Simulation summary

crystal; symmetry; system; functional; remark; result
Ge₂SiC; R3m; P-for-Si substitution (PSi), 1 in 7; GFN1-xTB (tight binding); -; DOS within ~0.4 eV of E_F 0.152 states/eV per atom
SrZn₂Sb₂; P3̄m1; Ge-for-Sb substitution (GeSb), 1 in 12; PBEsol; doubtful; DOS within ~0.4 eV of E_F 0.125 states/eV per atom
PbSiGe₂; R3m; -; r²SCAN; -; DOS within ~0.4 eV of E_F 0.144 states/eV per atom
Ag₃Al₅; Amm2; neutral Al on the Ag site (AlAg) (next to 4 Ag and 8 Al), 32-atom cell; PBEsol; -; DOS within ~0.4 eV of E_F 0.344 states/eV per atom
Si₄C₃Ge; Amm2; P-for-Ge substitution (PGe), 1 in 4; r²SCAN; -; DOS within ~0.4 eV of E_F 0.085 states/eV per atom
TiP-type ZrAs; P63/mmc; neutral As vacancy (site 2 of 2), 32-atom cell; PBE; -; DOS within ~0.4 eV of E_F 0.426 states/eV per atom
CsCl-type TaMo; -; -; LDA; doubtful; DOS within ~0.4 eV of E_F 0.662 states/eV per atom
Nb2MoReS8; Pmm2; neutral Nb vacancy (site 2 of 2), 24-atom cell; r²SCAN+D3(BJ); -; DOS within ~0.4 eV of E_F 0.538 states/eV per atom
CuCrSe₂ (copper chromium diselenide); R3m; neutral missing Cr atom (VCr), 28-atom cell; SCAN; -; "DOS within ~0.4 eV of E_F 0.280 states/eV per atom; spin polarization around the Fermi energy 43.48 %; total magnetization of the cell 15.91 μ_B; highest spin magnetic moment among all atomic sites 2.975 μ_B"
La5Sb3; P63/mcm; Sr substituting for La (8-fold site), 1 in 20; PBE; -; DOS within ~0.4 eV of E_F 1.041 states/eV per atom
YSc2N3; P-3m1; -; LDA; -; DOS within ~0.4 eV of E_F 0.044 states/eV per atom
Zr₄Co₇Si₆; Im3̄m; neutral missing Zr atom (VZr), 34-atom cell; SCAN; -; DOS within ~0.4 eV of E_F 0.431 states/eV per atom
B2 ScRu; Pm3̄m; -; RPBE; doubtful; DOS within ~0.4 eV of E_F 0.901 states/eV per atom
CuIn₂S₄; Fd3̄m; -; LDA; doubtful; DOS within ~0.4 eV of E_F 0.510 states/eV per atom
orthorhombic palladium disulfide; -; -; rVV10; -; DOS within ~0.4 eV of E_F 0.196 states/eV per atom
WGeSi; Amm2; Sn substituting for Ge (next to 1 Ge, 4 Si and 5 W), 25% Sn; PW91; -; DOS within ~0.4 eV of E_F 0.225 states/eV per atom